r2SCAN+U predicts that K$_{5}$Co$_{2}$Fe$_{3}$O$_{10}$ in I$\bar{4}$, #82 has a calculated density of 3.47 g/cm3 and an E$_{hull}$ (compound itself excluded from the hull) of 9 meV per atom.
r2SCAN+D3 gives δ-gallium monoselenide in P6$_{3}$mc, #186 a calculated density of 5.03 g/cm3 and an E$_{hull}$ (compound itself excluded from the hull) of -92 meV per atom. As measured, GaSe (phase not stated) has a density of 5.03 g/cm³ (298 K).
r2SCAN+D4 gives Li$_{4}$P$_{2}$Se$_{6}$ in C2/m, #12 a calculated density of 3.66 g/cm3.
r2SCAN+U predicts that La$_{2}$CoIrO$_{6}$ in P2$_{1}$/c, #14 has a calculated density of 8.25 g/cm3 and an E$_{hull}$ (compound itself excluded from the hull) of -9 meV per atom.
r2SCAN+rVV10 gives BaHgSe$_{2}$ in Cmc2$_{1}$, #36 a calculated density of 6.51 g/cm3 and an E$_{coh}$ per atom of 3.44 eV per atom.
DFT (r2SCAN) gives Ni$_{7}$Rh$_{4}$H$_{4}$ in I4/mmm, #139 a calculated density of 9.89 g/cm3, an E$_{hull}$ (compound itself excluded from the hull) of 37 meV per atom, an E$_{coh}$ per atom of 4.22 eV per atom and an electronic density of states at the Fermi level N(E$_{F}$) of 0.79 per eV per atom.
DFT-PBEsol predicts that Ti$_{3}$PbH in Pm$\bar{3}$m, #221 has a calculated density of 8.09 g/cm3 and an electronic density of states at the Fermi level N(E$_{F}$) of 1.28 per eV per atom.
DFT (r2SCAN) gives Cu2BeGeSe4 in I-42m a calculated density of 5.36 g/cm3, an E$_{hull}$ (compound itself excluded from the hull) of 36 meV per atom, an E$_{coh}$ per atom of 3.63 eV per atom and an electronic density of states at the Fermi level N(E$_{F}$) of 0.02 per eV per atom.